| compound | symmetry | functional | result |
|---|---|---|---|
| C5H7NO | P21/c, No. 14 | r2SCAN+rVV10 | average Bader charge of C 0.28 e; average Bader charge of H 0.18 e; average Bader charge of O -1.28 e; average Bader charge of N -1.38 e |
| MgCoRhGe | F-43m | r2SCAN | average Bader charge of Mg 1.61 e; average Bader charge of Co -0.28 e; average Bader charge of Rh -1.22 e; average Bader charge of Ge -0.11 e |
| La4RhTe3 | P2/c, No. 13 | r2SCAN+rVV10 | average Bader charge of La 1.50 e; average Bader charge of Rh -2.01 e; average Bader charge of Te -1.33 e |
| SrZnO2 | I-42d | r2SCAN | average Bader charge of Sr 1.56 e; average Bader charge of Zn 1.22 e; average Bader charge of O -1.39 e |
| Li3Sc3USe8 | R-3m, No. 166 | r2SCAN | average Bader charge of Li 0.91 e; average Bader charge of Sc 1.81 e; average Bader charge of U 1.96 e; average Bader charge of Se -1.26 e |
| C10H10CuN6O6 | P-1 | r2SCAN+rVV10 | average Bader charge of Cu 1.17 e; average Bader charge of C 0.45 e; average Bader charge of O -0.55 e; average Bader charge of N -0.57 e; average Bader charge of H 0.10 e |
| ScRh3C | Pm-3m, No. 221 | r2SCAN | average Bader charge of Sc 1.68 e; average Bader charge of Rh -0.30 e; average Bader charge of C -0.77 e |
| BaMgBr4 | I41/a | r2SCAN+rVV10 | average Bader charge of Ba 1.59 e; average Bader charge of Mg 1.70 e; average Bader charge of Br -0.82 e |
| RuIr2Cu | P4/mmm | r2SCAN | average Bader charge of Ru 0.34 e; average Bader charge of Ir -0.31 e; average Bader charge of Cu 0.28 e |
| ZrMnPt2 | I4/mmm | r2SCAN | average Bader charge of Zr 1.77 e; average Bader charge of Mn 0.75 e; average Bader charge of Pt -1.26 e |
| Zn2Al2S5 | P21 | r2SCAN | average Bader charge of Zn 0.97 e; average Bader charge of Al 2.35 e; average Bader charge of S -1.33 e |
| Cs2CuMnS4 | Fddd, No. 70 | r2SCAN+rVV10 | average Bader charge of Cs 0.83 e; average Bader charge of Cu 0.56 e; average Bader charge of Mn 1.17 e; average Bader charge of S -0.85 e |
| HgZn(SCN)4 | I-4 | r2SCAN | average Bader charge of Hg 0.64 e; average Bader charge of Zn 1.40 e; average Bader charge of C 0.61 e; average Bader charge of N -1.41 e; average Bader charge of S 0.29 e |
| Fe7Ge4 | P-6m2, No. 187 | r2SCAN | average Bader charge of Fe 0.18 e; average Bader charge of Ge -0.31 e |
| CaPd4Ag8 | I4/mmm | r2SCAN | average Bader charge of Ca 1.49 e; average Bader charge of Pd -0.32 e; average Bader charge of Ag -0.02 e |
| KMnBrCl2 | P4/mmm | r2SCAN+U+rVV10 | average Bader charge of K 0.89 e; average Bader charge of Mn 1.44 e; average Bader charge of Br -0.75 e; average Bader charge of Cl -0.79 e |